Relaxed structures from a DFT study of Al(CH3)2 adsorbed on Al-terminated Al3Ti(110) precovered with 3.6 N(CH3)2 per nm²

They can include metastable forms and reference structures, such as a clean host or a free molecule. Learned potentials proposed many of the starting structures, and made any amorphous part.

A slab (Al67C12H36N5Ti18), relaxed in rev-vdW-DF2 with the first 48 atoms held:
138
Lattice="10.842 0 0 -2.7105 12.9145 0 0 0 25" pbc="T T F"
Al 1.355 2.152 6
Al 4.066 2.152 6
Al 6.776 2.152 6
Al 9.487 2.152 6
Al -1.355 6.457 6
Al 1.355 6.457 6
Al 4.066 6.457 6
Al 6.776 6.457 6
Al -1.355 10.762 6
Al 1.355 10.762 6
Al 4.066 10.762 6
Al 6.776 10.762 6
Al 0 0 7.355
Ti 2.711 0 7.355
Al 5.421 0 7.355
Ti 8.132 0 7.355
Ti 0 4.305 7.355
Al 2.71 4.305 7.355
Ti 5.421 4.305 7.355
Al 8.132 4.305 7.355
Al 0 8.61 7.355
Ti 2.711 8.61 7.355
Al 5.421 8.61 7.355
Ti 8.131 8.61 7.355
Al 1.355 2.152 8.71
Al 4.066 2.152 8.71
Al 6.776 2.152 8.71
Al 9.487 2.152 8.71
Al -1.355 6.457 8.71
Al 1.355 6.457 8.71
Al 4.066 6.457 8.71
Al 6.776 6.457 8.71
Al -1.355 10.762 8.71
Al 1.355 10.762 8.71
Al 4.066 10.762 8.71
Al 6.776 10.762 8.71
Ti 0 0 10.066
Al 2.711 0 10.066
Ti 5.421 0 10.066
Al 8.132 0 10.066
Al 0 4.305 10.066
Ti 2.71 4.305 10.066
Al 5.421 4.305 10.066
Ti 8.132 4.305 10.066
Ti 0 8.61 10.066
Al 2.711 8.61 10.066
Ti 5.421 8.61 10.066
Al 8.131 8.61 10.066
Al 1.367 2.163 11.419
Al 4.065 2.165 11.443
Al 6.784 2.166 11.432
Al 9.483 2.154 11.428
Al 1.351 6.461 11.359
Al 6.782 6.453 11.35
Al 9.485 6.46 11.369
Al -1.357 10.75 11.399
Al 6.768 10.748 11.448
Al 1.364 10.773 11.363
Al 4.045 10.777 11.407
Al 4.078 6.459 11.454
Ti -0.005 4.328 12.744
Ti 2.698 8.55 12.724
Ti 0 12.869 12.72
Ti 5.431 4.334 12.753
Al 8.135 4.326 12.845
Ti 8.138 8.599 12.785
Ti 5.417 12.869 12.753
Al 5.424 0.05 12.929
Al 2.712 4.338 12.865
Al 0.024 8.64 12.916
Al 5.39 8.635 12.992
Al 8.121 12.843 13.127
Al 6.764 6.47 13.936
Al -1.347 6.473 13.981
Al 1.322 6.451 13.977
Al 1.392 10.812 14.018
Al 1.299 2.201 14.082
Al 9.501 2.23 14.124
Al -1.289 10.725 14.123
Al 4.055 10.785 14.105
Al 4.077 2.274 14.165
Al 6.753 2.261 14.153
Al 6.751 10.718 14.267
Al 4.052 6.405 14.415
N 2.627 2.197 15.573
N 8.15 2.357 15.607
Al 8.414 8.884 15.636
N 2.665 10.773 15.588
H 2.72 0.093 15.713
H 2.465 8.673 15.677
H 8.158 4.472 15.795
H 8.144 0.264 15.916
H 2.598 4.284 15.922
H 2.726 12.86 15.974
H 5.501 8.651 16.15
H 0.023 9.418 16.221
N 6.995 10.175 16.201
N 4.05 6.28 16.279
C -0.801 10.139 16.289
H -0.364 11.147 16.321
C 2.564 0.962 16.372
C 8.203 3.579 16.433
H 6.021 5.544 16.36
C 2.56 9.526 16.365
C 8.191 1.192 16.507
C 2.508 3.348 16.485
C 2.7 11.907 16.525
H 2.032 6.818 16.641
H 8.093 11.94 16.663
C 5.891 9.433 16.821
H 1.577 0.862 16.866
H 1.531 3.333 17.005
H 9.144 3.616 17.013
C 5.181 5.782 17.032
H -1.204 7.063 17.028
H 3.438 9.361 16.999
H 1.684 9.554 17.033
H 9.127 1.193 17.096
H 7.354 3.604 17.14
H 7.899 6.724 17.064
C 8.641 7.536 17.096
H 5.075 10.131 17.068
C 7.367 11.257 17.127
H 3.342 0.968 17.156
H 7.341 1.213 17.214
H 3.308 3.318 17.246
C 2.947 6.528 17.184
H 1.811 11.895 17.18
H 3.593 11.852 17.175
H -1.247 10.022 17.292
H 6.472 11.838 17.403
H 4.933 4.852 17.589
H 2.697 5.627 17.782
H 5.538 6.517 17.784
H 6.217 8.954 17.764
H 3.181 7.327 17.92
H 8.578 8.001 18.098
H 7.798 10.858 18.064

A slab (Al67C12H36N5Ti18), relaxed in rev-vdW-DF2 with the first 48 atoms held:
138
Lattice="10.842 0 0 -2.7105 12.9145 0 0 0 25" pbc="T T F"
Al 1.355 2.152 6
Al 4.066 2.152 6
Al 6.776 2.152 6
Al 9.487 2.152 6
Al -1.355 6.457 6
Al 1.355 6.457 6
Al 4.066 6.457 6
Al 6.776 6.457 6
Al -1.355 10.762 6
Al 1.355 10.762 6
Al 4.066 10.762 6
Al 6.776 10.762 6
Al 0 0 7.355
Ti 2.711 0 7.355
Al 5.421 0 7.355
Ti 8.132 0 7.355
Ti 0 4.305 7.355
Al 2.71 4.305 7.355
Ti 5.421 4.305 7.355
Al 8.132 4.305 7.355
Al 0 8.61 7.355
Ti 2.711 8.61 7.355
Al 5.421 8.61 7.355
Ti 8.131 8.61 7.355
Al 1.355 2.152 8.71
Al 4.066 2.152 8.71
Al 6.776 2.152 8.71
Al 9.487 2.152 8.71
Al -1.355 6.457 8.71
Al 1.355 6.457 8.71
Al 4.066 6.457 8.71
Al 6.776 6.457 8.71
Al -1.355 10.762 8.71
Al 1.355 10.762 8.71
Al 4.066 10.762 8.71
Al 6.776 10.762 8.71
Ti 0 0 10.066
Al 2.711 0 10.066
Ti 5.421 0 10.066
Al 8.132 0 10.066
Al 0 4.305 10.066
Ti 2.71 4.305 10.066
Al 5.421 4.305 10.066
Ti 8.132 4.305 10.066
Ti 0 8.61 10.066
Al 2.711 8.61 10.066
Ti 5.421 8.61 10.066
Al 8.131 8.61 10.066
Al 6.767 2.143 11.369
Al 1.368 2.165 11.388
Al 4.057 2.156 11.404
Al -1.343 6.463 11.412
Al 1.36 6.465 11.411
Al 4.086 6.465 11.415
Al 6.776 6.46 11.411
Al -1.372 10.774 11.408
Al 1.361 10.762 11.399
Al 4.067 10.764 11.421
Al 6.777 10.774 11.425
Al 9.472 2.164 11.463
Ti 0.022 4.276 12.705
Ti 5.431 4.264 12.691
Ti 2.729 8.562 12.717
Ti 8.14 8.578 12.706
Ti -0.01 12.878 12.727
Ti 8.119 0.007 12.818
Al 0.019 0.043 12.943
Al 2.727 4.312 12.892
Al 0.007 8.573 12.897
Al 2.661 12.866 12.868
Al 8.145 4.292 12.956
Al 5.431 8.617 12.956
Al 6.704 2.185 13.962
Al 1.374 2.212 14.094
Al 4.066 2.155 14.101
Al -1.339 6.446 14.13
Al 4.104 6.427 14.146
Al 1.399 6.496 14.127
Al 6.834 6.506 14.11
Al -1.342 10.735 14.105
Al 1.328 10.71 14.098
Al 4.032 10.782 14.13
Al 6.798 10.79 14.127
Al 9.508 2.315 14.309
Al 8.077 0.166 15.37
N 2.733 2.299 15.613
N 5.512 6.417 15.63
N 0.033 6.538 15.619
N 2.646 10.758 15.626
N 8.167 10.8 15.629
H 5.661 4.301 15.816
H 2.643 0.215 15.927
H 0.198 4.448 15.913
H 2.834 4.407 15.878
H -0.061 8.64 15.912
H 2.829 8.66 15.907
H 8.039 8.701 15.913
H 2.403 12.847 15.939
H -2.513 12.897 15.939
H 5.402 8.501 16.009
H 8.858 3.864 16.169
C 9.013 2.778 16.266
C 5.725 5.203 16.442
C 2.678 1.143 16.514
C 2.81 3.484 16.477
C 0.104 5.367 16.506
C -0.035 7.71 16.5
C 2.76 9.583 16.504
C 8.082 9.625 16.509
C 2.362 11.904 16.505
C -2.49 11.959 16.515
C 5.463 7.553 16.562
H 8.088 2.388 16.712
H 6.726 5.229 16.916
H 1.351 11.793 16.935
H 9.831 2.61 16.988
H -1.515 11.882 17.028
H 3.719 3.434 17.1
H -0.798 5.298 17.139
H -0.939 7.655 17.131
H 3.656 9.671 17.145
H 7.183 9.692 17.148
H 3.564 1.125 17.175
H 1.783 1.202 17.16
H 1.942 3.516 17.157
H 4.972 5.143 17.247
H 0.978 5.459 17.176
H 4.584 7.466 17.227
H 6.365 7.567 17.2
H 0.839 7.729 17.173
H 1.883 9.52 17.169
H -1.881 9.585 17.177
H 3.071 11.945 17.342
H 7.574 11.984 17.291
C 8.004 0 17.36
H 5.231 11.867 17.699
H 7.135 0.541 17.766
H 8.896 0.456 17.812

A slab (Al67C12H36N5Ti18), relaxed in rev-vdW-DF2 with the first 48 atoms held:
138
Lattice="10.842 0 0 -2.7105 12.9145 0 0 0 25" pbc="T T F"
Al 1.355 2.152 6
Al 4.066 2.152 6
Al 6.776 2.152 6
Al 9.487 2.152 6
Al -1.355 6.457 6
Al 1.355 6.457 6
Al 4.066 6.457 6
Al 6.776 6.457 6
Al -1.355 10.762 6
Al 1.355 10.762 6
Al 4.066 10.762 6
Al 6.776 10.762 6
Al 0 0 7.355
Ti 2.711 0 7.355
Al 5.421 0 7.355
Ti 8.132 0 7.355
Ti 0 4.305 7.355
Al 2.71 4.305 7.355
Ti 5.421 4.305 7.355
Al 8.132 4.305 7.355
Al 0 8.61 7.355
Ti 2.711 8.61 7.355
Al 5.421 8.61 7.355
Ti 8.131 8.61 7.355
Al 1.355 2.152 8.71
Al 4.066 2.152 8.71
Al 6.776 2.152 8.71
Al 9.487 2.152 8.71
Al -1.355 6.457 8.71
Al 1.355 6.457 8.71
Al 4.066 6.457 8.71
Al 6.776 6.457 8.71
Al -1.355 10.762 8.71
Al 1.355 10.762 8.71
Al 4.066 10.762 8.71
Al 6.776 10.762 8.71
Ti 0 0 10.066
Al 2.711 0 10.066
Ti 5.421 0 10.066
Al 8.132 0 10.066
Al 0 4.305 10.066
Ti 2.71 4.305 10.066
Al 5.421 4.305 10.066
Ti 8.132 4.305 10.066
Ti 0 8.61 10.066
Al 2.711 8.61 10.066
Ti 5.421 8.61 10.066
Al 8.131 8.61 10.066
Al 1.367 2.157 11.424
Al 4.063 2.157 11.413
Al 6.786 2.162 11.416
Al 9.483 2.161 11.424
Al -1.349 6.459 11.424
Al 1.348 6.463 11.412
Al 4.071 6.468 11.413
Al 6.768 6.467 11.422
Al -1.363 10.762 11.407
Al 1.351 10.768 11.371
Al 4.056 10.771 11.431
Al 6.787 10.766 11.4
Ti 0.004 4.265 12.729
Ti 5.425 4.293 12.708
Ti 8.132 8.577 12.709
Ti 0.011 12.866 12.714
Ti 5.428 12.878 12.722
Ti 2.704 8.583 12.753
Al 2.712 4.297 12.919
Al 8.138 4.314 12.94
Al -0.01 8.584 12.885
Al 5.426 8.611 12.889
Al -2.705 12.911 12.919
Al 5.429 0.005 12.998
Al 1.352 10.745 13.998
Al 1.356 2.151 14.146
Al 4.106 2.207 14.104
Al 6.758 2.197 14.115
Al 1.373 6.464 14.118
Al 4.055 6.484 14.122
Al -1.344 10.765 14.106
Al 4.071 10.763 14.11
Al 6.788 10.757 14.116
Al 9.496 2.163 14.152
Al -1.36 6.511 14.159
Al 6.786 6.509 14.153
N 2.767 2.156 15.606
N 8.095 2.17 15.627
N 0.049 6.558 15.631
N 5.387 6.588 15.632
N 8.152 10.823 15.625
H 2.876 0.041 15.771
H 8.049 0.053 15.821
H 0.141 8.667 15.849
H 5.371 8.701 15.846
H 0.027 0.019 15.9
H 8.185 8.717 15.913
H 2.689 4.241 15.98
H 8.137 4.263 15.977
H -0.023 4.461 15.955
H 5.421 4.495 15.966
C 2.942 0.934 16.411
C 7.967 0.953 16.448
C 2.742 3.294 16.536
C 8.1 3.32 16.544
C 0.025 5.395 16.535
C 5.391 5.431 16.543
C 0.199 7.759 16.466
C 5.281 7.796 16.463
C 8.187 9.642 16.511
Al 3.046 10.778 16.538
C 8.164 12.01 16.5
H 3.934 0.938 16.904
H 0.383 10.862 16.897
H 6.982 0.934 16.957
H 1.182 7.75 16.974
H 4.3 7.822 16.979
H -1.749 9.666 17.14
H -1.779 12.002 17.14
H 2.172 0.873 17.2
H 8.748 0.925 17.228
H 1.867 3.221 17.208
H 3.651 3.298 17.164
H 7.191 3.317 17.17
H 8.975 3.272 17.217
H -0.851 5.45 17.207
H 0.932 5.381 17.166
H 4.485 5.437 17.175
H 6.269 5.473 17.213
H -0.586 7.796 17.242
H 6.069 7.808 17.237
H 7.314 9.64 17.184
H 7.282 12.008 17.162
C 1.299 10.831 17.502
H 5.483 10.744 17.572
C 4.453 10.775 17.949
H 1.249 9.942 18.155
H 1.302 11.711 18.169
H 4.308 9.915 18.627
H 4.343 11.685 18.566

A slab (Al67C12H36N5Ti18), relaxed in rev-vdW-DF2 with the first 48 atoms held:
138
Lattice="10.842 0 0 -2.7105 12.9145 0 0 0 25" pbc="T T F"
Al 1.355 2.152 6
Al 4.066 2.152 6
Al 6.776 2.152 6
Al 9.487 2.152 6
Al -1.355 6.457 6
Al 1.355 6.457 6
Al 4.066 6.457 6
Al 6.776 6.457 6
Al -1.355 10.762 6
Al 1.355 10.762 6
Al 4.066 10.762 6
Al 6.776 10.762 6
Al 0 0 7.355
Ti 2.711 0 7.355
Al 5.421 0 7.355
Ti 8.132 0 7.355
Ti 0 4.305 7.355
Al 2.71 4.305 7.355
Ti 5.421 4.305 7.355
Al 8.132 4.305 7.355
Al 0 8.61 7.355
Ti 2.711 8.61 7.355
Al 5.421 8.61 7.355
Ti 8.131 8.61 7.355
Al 1.355 2.152 8.71
Al 4.066 2.152 8.71
Al 6.776 2.152 8.71
Al 9.487 2.152 8.71
Al -1.355 6.457 8.71
Al 1.355 6.457 8.71
Al 4.066 6.457 8.71
Al 6.776 6.457 8.71
Al -1.355 10.762 8.71
Al 1.355 10.762 8.71
Al 4.066 10.762 8.71
Al 6.776 10.762 8.71
Ti 0 0 10.066
Al 2.711 0 10.066
Ti 5.421 0 10.066
Al 8.132 0 10.066
Al 0 4.305 10.066
Ti 2.71 4.305 10.066
Al 5.421 4.305 10.066
Ti 8.132 4.305 10.066
Ti 0 8.61 10.066
Al 2.711 8.61 10.066
Ti 5.421 8.61 10.066
Al 8.131 8.61 10.066
Al 1.346 10.757 11.342
Al 6.77 10.764 11.331
Al 1.372 2.158 11.436
Al 4.072 2.157 11.415
Al 6.791 2.153 11.42
Al 9.487 2.155 11.432
Al -1.351 6.461 11.409
Al 1.331 6.465 11.412
Al 4.056 6.47 11.412
Al 6.773 6.462 11.398
Al -1.365 10.771 11.47
Al 4.062 10.756 11.456
Ti -0.003 4.273 12.71
Ti 5.419 4.318 12.741
Ti 2.689 8.585 12.748
Ti 0.031 12.878 12.723
Ti 5.432 12.869 12.735
Ti 8.109 8.601 12.753
Al 2.693 4.307 12.888
Al 8.141 4.309 12.873
Al -0.033 8.624 12.904
Al 5.406 8.613 12.916
Al 0.019 0.006 13.02
Al 2.75 12.884 13.102
Al 1.36 10.736 13.929
Al 6.765 10.74 13.903
Al 6.743 6.447 14.045
Al 4.109 2.215 14.09
Al 6.749 2.213 14.101
Al 4.057 6.437 14.062
Al 1.337 6.467 14.115
Al 9.442 6.474 14.113
Al 1.365 2.185 14.186
Al 9.505 2.229 14.162
Al 4.077 10.586 14.307
Al -1.358 10.836 14.389
N 2.813 2.257 15.607
N 8.072 2.264 15.6
N -0.046 6.496 15.602
H 8.083 0.158 15.765
H -0.11 8.595 15.801
H 2.797 0.146 15.875
H -0.003 4.395 15.931
H 2.795 4.365 15.878
H 8.032 4.363 15.922
H 7.504 12.158 16.068
Al 4.983 8.066 16.177
H 2.176 9.128 16.175
N 4.153 9.887 16.24
N -1.496 11.155 16.229
H 7.541 8.845 16.34
C 8.004 1.041 16.417
C -0.138 7.705 16.441
C 2.967 1.061 16.46
C 2.925 3.448 16.469
C 7.945 3.429 16.496
C -0.025 5.331 16.509
C 2.795 9.778 16.808
H 0.348 10.335 16.803
H 5.927 10.918 16.776
C 8.261 11.893 16.822
H 3.984 1.024 16.899
H 3.922 3.487 16.947
H 7.3 7.182 16.915
C 6.844 8.188 16.884
H 2.329 10.778 16.858
H 7.04 0.99 16.96
H 6.96 3.424 16.998
H -1.087 7.718 17.005
H 2.87 6.725 17.144
H 8.822 1.015 17.161
H -0.92 5.337 17.155
H 0.862 5.373 17.165
H 0.697 7.746 17.162
C 4.931 10.72 17.18
C -0.54 10.796 17.247
H 2.241 1.093 17.29
H 2.162 3.421 17.267
H 8.729 3.405 17.272
H -2.237 12.849 17.278
H 4.41 5.884 17.441
C 3.93 6.876 17.397
H 4.416 11.678 17.359
H 7.769 11.321 17.638
H 2.819 9.362 17.831
H -0.199 11.679 17.831
H 6.782 8.537 17.933
H -0.965 10.08 17.983
H 5.046 10.218 18.158
H 3.973 7.298 18.42

A slab (Al67C12H36N5Ti18), relaxed in rev-vdW-DF2 with the first 48 atoms held:
138
Lattice="10.842 0 0 -2.7105 12.9145 0 0 0 25" pbc="T T F"
Al 1.355 2.152 6
Al 4.066 2.152 6
Al 6.776 2.152 6
Al 9.487 2.152 6
Al -1.355 6.457 6
Al 1.355 6.457 6
Al 4.066 6.457 6
Al 6.776 6.457 6
Al -1.355 10.762 6
Al 1.355 10.762 6
Al 4.066 10.762 6
Al 6.776 10.762 6
Al 0 0 7.355
Ti 2.711 0 7.355
Al 5.421 0 7.355
Ti 8.132 0 7.355
Ti 0 4.305 7.355
Al 2.71 4.305 7.355
Ti 5.421 4.305 7.355
Al 8.132 4.305 7.355
Al 0 8.61 7.355
Ti 2.711 8.61 7.355
Al 5.421 8.61 7.355
Ti 8.131 8.61 7.355
Al 1.355 2.152 8.71
Al 4.066 2.152 8.71
Al 6.776 2.152 8.71
Al 9.487 2.152 8.71
Al -1.355 6.457 8.71
Al 1.355 6.457 8.71
Al 4.066 6.457 8.71
Al 6.776 6.457 8.71
Al -1.355 10.762 8.71
Al 1.355 10.762 8.71
Al 4.066 10.762 8.71
Al 6.776 10.762 8.71
Ti 0 0 10.066
Al 2.711 0 10.066
Ti 5.421 0 10.066
Al 8.132 0 10.066
Al 0 4.305 10.066
Ti 2.71 4.305 10.066
Al 5.421 4.305 10.066
Ti 8.132 4.305 10.066
Ti 0 8.61 10.066
Al 2.711 8.61 10.066
Ti 5.421 8.61 10.066
Al 8.131 8.61 10.066
Al 9.489 2.149 11.361
Al 1.363 2.16 11.403
Al 4.043 2.172 11.403
Al 6.771 2.158 11.441
Al 6.771 6.448 11.39
Al 9.479 6.449 11.356
Al 4.062 6.458 11.364
Al -1.356 10.759 11.428
Al 1.375 10.777 11.432
Al 4.067 10.777 11.43
Al 6.788 10.768 11.424
Al 1.346 6.464 11.459
Ti 2.73 8.566 12.725
Ti 8.128 8.566 12.713
Ti 0.001 12.891 12.71
Ti 8.139 0.035 12.756
Ti -0.023 4.309 12.755
Ti 5.405 4.295 12.757
Al 5.416 0.064 12.936
Al 2.684 4.342 12.893
Al 8.11 4.255 12.94
Al -2.689 12.898 12.882
Al 0.009 8.605 13.026
Al 5.427 8.643 13.027
Al 9.508 2.122 13.954
Al 4.091 6.447 13.974
Al 6.772 6.434 14.028
Al 9.461 6.448 13.95
Al 1.327 2.197 14.09
Al 4.042 2.188 14.112
Al 1.337 10.796 14.139
Al 6.739 10.818 14.115
Al 4.104 10.864 14.111
Al -1.352 10.818 14.16
Al 6.804 2.216 14.287
Al 1.356 6.505 14.404
N 2.65 2.228 15.605
N 2.743 10.828 15.577
N 8.071 10.777 15.609
H 2.788 8.712 15.745
H 8.122 8.658 15.728
H 2.732 4.329 15.829
H 5.41 0.002 15.934
H 2.578 0.126 15.911
Al 8.115 4.44 16.007
H 7.988 12.864 15.977
N 7.035 2.766 16.229
H 5.238 3.883 16.296
N 1.291 6.718 16.261
H -0.749 7.257 16.289
C 2.554 3.438 16.443
C 8.031 9.527 16.397
C 2.848 9.6 16.387
C 2.558 1.058 16.497
H -0.174 4.7 16.469
C 7.951 11.917 16.536
C 2.756 11.973 16.497
H 8.605 1.366 16.576
H -0.627 3.001 16.658
H 3.334 6.33 16.656
C 9.875 4.033 16.835
H 6.202 6.213 16.796
C 5.76 3.114 16.882
H 1.554 3.522 16.896
H 7.076 9.44 16.948
H 3.807 9.579 16.94
H 5.112 2.222 16.955
C 0.13 7.223 16.957
H 1.623 1.099 17.081
C 7.74 1.798 17.099
C 7.208 5.871 17.088
H -1.982 9.502 17.128
H 2.024 9.557 17.122
H 6.988 11.871 17.08
H 3.686 11.966 17.093
H 3.396 1.048 17.217
C 2.388 6.54 17.187
H 7.859 6.757 17.158
H 1.901 11.919 17.196
H 3.293 3.412 17.259
H 0.284 8.26 17.332
H -2.075 11.902 17.28
H 7.065 0.974 17.374
H -0.142 6.599 17.832
H 2.555 7.44 17.814
H 5.921 3.499 17.905
H 9.781 4.176 17.929
H 2.206 5.702 17.893
H 8.09 2.276 18.031
H 7.123 5.462 18.115

A slab (Al66C10H30N5Ti18), relaxed in rev-vdW-DF2 with the first 48 atoms held:
129
Lattice="10.842 0 0 -2.7105 12.9145 0 0 0 25" pbc="T T F"
Al 1.355 2.152 6
Al 4.066 2.152 6
Al 6.776 2.152 6
Al 9.487 2.152 6
Al -1.355 6.457 6
Al 1.355 6.457 6
Al 4.066 6.457 6
Al 6.776 6.457 6
Al -1.355 10.762 6
Al 1.355 10.762 6
Al 4.066 10.762 6
Al 6.776 10.762 6
Al 0 0 7.355
Ti 2.711 0 7.355
Al 5.421 0 7.355
Ti 8.132 0 7.355
Ti 0 4.305 7.355
Al 2.71 4.305 7.355
Ti 5.421 4.305 7.355
Al 8.132 4.305 7.355
Al 0 8.61 7.355
Ti 2.711 8.61 7.355
Al 5.421 8.61 7.355
Ti 8.131 8.61 7.355
Al 1.355 2.152 8.71
Al 4.066 2.152 8.71
Al 6.776 2.152 8.71
Al 9.487 2.152 8.71
Al -1.355 6.457 8.71
Al 1.355 6.457 8.71
Al 4.066 6.457 8.71
Al 6.776 6.457 8.71
Al -1.355 10.762 8.71
Al 1.355 10.762 8.71
Al 4.066 10.762 8.71
Al 6.776 10.762 8.71
Ti 0 0 10.066
Al 2.711 0 10.066
Ti 5.421 0 10.066
Al 8.132 0 10.066
Al 0 4.305 10.066
Ti 2.71 4.305 10.066
Al 5.421 4.305 10.066
Ti 8.132 4.305 10.066
Ti 0 8.61 10.066
Al 2.711 8.61 10.066
Ti 5.421 8.61 10.066
Al 8.131 8.61 10.066
Al 1.366 2.166 11.421
Al 4.061 2.164 11.44
Al 6.782 2.166 11.433
Al 9.481 2.155 11.428
Al -1.352 6.459 11.4
Al 1.356 6.46 11.364
Al 6.787 6.455 11.362
Al -1.347 10.763 11.373
Al 1.365 10.768 11.416
Al 4.045 10.767 11.391
Al 4.079 6.462 11.455
Al 6.774 10.751 11.456
Ti 0.002 4.322 12.746
Ti 2.697 8.542 12.729
Ti 8.148 8.592 12.748
Ti -0.013 12.896 12.707
Ti 5.406 12.875 12.734
Ti 5.438 4.333 12.757
Al 8.142 4.314 12.848
Al 5.409 0.044 12.923
Al 2.72 4.332 12.872
Al 0.018 8.602 12.973
Al 5.407 8.637 13.011
Al 8.106 12.885 13.063
Al 1.329 6.44 13.988
Al -1.352 6.459 14.048
Al 6.804 6.461 13.973
Al -1.338 10.74 13.987
Al 1.312 2.203 14.102
Al 9.503 2.225 14.132
Al 1.313 10.819 14.095
Al 4.049 10.804 14.076
Al 4.076 2.244 14.173
Al 6.758 2.238 14.157
Al 6.774 10.754 14.318
Al 4.08 6.395 14.414
N 2.639 2.195 15.597
N 8.156 2.294 15.613
N 2.69 10.796 15.554
H 2.687 8.683 15.653
H 2.622 0.076 15.818
H 8.143 4.409 15.83
H 8.195 0.182 15.918
H 2.659 4.293 15.9
H 2.727 12.88 15.961
H 5.711 8.781 16.232
N 6.785 10.6 16.178
N 4.117 6.319 16.276
C 2.652 9.545 16.334
C 2.555 0.984 16.438
H 6.133 5.695 16.373
C 8.213 1.115 16.502
C 2.569 3.37 16.484
C 8.185 3.506 16.456
C 2.73 11.922 16.503
H 7.984 12.307 16.461
H 2.089 6.811 16.639
C 6.425 9.362 16.839
H 1.723 9.483 16.932
H 1.596 0.963 16.987
H 1.61 3.384 17.035
C 5.277 5.898 17.036
H 7.308 8.709 17.026
H 3.516 9.487 17.017
C 7.718 11.367 16.972
H 9.139 1.133 17.104
H 7.324 3.514 17.148
H 9.116 3.54 17.052
H 3.642 11.863 17.121
H 3.372 0.976 17.18
H 7.356 1.119 17.199
H 3.393 3.344 17.22
C 3.013 6.552 17.183
H -2.173 10.815 17.166
H 1.854 11.889 17.174
H 5.079 4.966 17.612
H 2.789 5.654 17.796
H 5.592 6.669 17.769
H 5.954 9.556 17.827
H 3.231 7.369 17.902
H 7.293 11.626 17.965
